## the reaction Rh(EtCp)(cod)* → Rh(cyclo[CCH2CH2CHCHCH2CH2CH])(EtCp)* + H* on Rh(211), cod: 1,5-cyclooctadiene
harmonic transition-state theory on optB88-vdW//rev-vdW-DF2 results
remark: the same calculation in rev-vdW-DF2 missed its lab check on barriers; an adsorbate's ring lies on the surface, and has nearly left its metal
log10(kf/s⁻¹) at 200 °C: 8.1
log10(kf/s⁻¹) at 300 °C: 8.9
log10(kf/s⁻¹) at 400 °C: 9.5
log10 of the backward rate constant in site⁻¹ s⁻¹ at 300 °C and unit coverages: 3.4

## niobium trialuminide in I4/mmm, D0₂₂ lattice strained normal to the (110) plane, in-plane lattice parameters held fixed
r2SCAN results
stored elastic energy at 1.2% elongation: 2.3 meV/atom
stored elastic energy at 3% elongation: 13.5 meV/atom
stored elastic energy at 6% elongation: 49.6 meV/atom
stored elastic energy at 9% elongation: 102.6 meV/atom
stored elastic energy at 12% elongation: 167.9 meV/atom
stored elastic energy at 15% elongation: 241.8 meV/atom

## HfO2:Sn (Pca2₁, Sn on 6.25% of cation sites), (001) film biaxially strained by -2%, one Hf30Sn2O64 SQS, P reversal in 32 f.u., lowest path found, path unconstrained
HSE06 on r2SCAN+rVV10 geometries results
remark: not checked against measurements; the path passes a structure below both polar states
energy barrier for polarization reversal: 35.6 meV per formula unit

## amorphous In-Ga-O with In:Ga = 1:5, O atom (bonded to 2 In and 1 Ga; to 1 In and 2 Ga without the defect; 2.45 Å from the defect) at interstitial H (charge -1; as H on metal; nearest metals Ga at 1.5 Å, In at 2.5 Å, Ga at 2.8 Å, Ga at 2.9 Å and Ga at 3.2 Å)
HSE06 on r2SCAN geometries results
remark: such values missed their lab check; a learned potential made the glass; usually not the lowest form at this charge
¹⁷O quadrupolar coupling constant C_Q: 5.94 MHz

## an O vacancy near the interface of amorphous La2O3 on amorphous HfO2, 2.3 Å into the amorphous La2O3 from interface 1, at a site bonded to 4 La
HSE06 results
remark: one site in one model; a metastable level; the glass itself may hold the carrier; includes a wider rearrangement of the stack; this method missed its lab check; includes rebonding
vertical charge transition level above the VBM of amorphous La2O3 (charge +1 → 0): 4.85 eV
Franck-Condon shift in the final state of the +1 → 0 charge transition: 1.11 eV
vertical charge transition level above the VBM of amorphous La2O3 (charge 0 → +1): 3.01 eV
Franck-Condon shift in the final state of the 0 → +1 charge transition: 0.73 eV
ΔQ between the relaxed geometries of charge states +1 and 0: 16.9 amu^½ Å

## a single Pt adatom at a B step (with a triangular microfacet) of Hf(0001)
PBEsol results
remark: the same calculation in r2SCAN+rVV10 missed its lab check on metal adatoms
atomic adsorption energy at the ascending step edge, relative to the free atom (negative if bound): -8.428 eV

## otherwise H-covered Si(110), band of the bend of SiH bonded to Ge and two Si (2 modes per cell) beside the reacting site before the step GeH4(g) → GeH3* + H* (at two bonded surface atoms (bare Ge and bare Ge)), 1.3 nm² cell
rev-vdW-DF2 results
remark: not checked against measurements
IIR per cell (E ⊥ surface): 1.3 km/mol

## platinum at the coincidence interface joining Cu(111) to a graphene bilayer, one solute atom in 0.66 nm², cells matched 12:13 at the surfaces, in-plane twist 16.1°, graphene strains -1.5% and -1.5%
rev-vdW-DF2 results
remark: the same calculation in r2SCAN missed its lab check; an idealized interface, with no sites tried inside the graphene
ΔW_sep per solute atom (Rice-Wang), solute on the Cu fracture surface, negative for embrittlement: 0.04 eV